Computed values

Within DFT-r2SCAN, hexagonal InTlSb4 [P6/mmm, No. 191] (periodic 2/2 multilayer) (remark: doubtful: the k-mesh, or the interpolation on it, may be too coarse) is found to have a mean nearest-neighbour distance of 3.122 Å, a cell length a of 5.602 Å, a c-axis lattice parameter of 12.58 Å, an average nearest-neighbor distance around Tl (CN = 14) of 3.544 Å and an average nearest-neighbor distance around In (CN = 14) of 3.521 Å.
Within DFT-HSE06, tetragonal Ga2S2Te [I41md, No. 109] (remark: doubtful: two programs disagree under PBEsol) is found to have a mean nearest-neighbour distance of 2.349 Å.